Calculated properties

HSE06 predicts that substitutional Nb on the Zn site (NbZn) in MgZn7Se8 (F-43m) (an ordered alloy, on the 4b site with 4 Se neighbours at a mean 2.47 Å) has a shortest Nb–Se separation, defect charge 0 of 2.59 Å and a displacement of Nb from the lattice site in charge state 0 of 0.20 Å.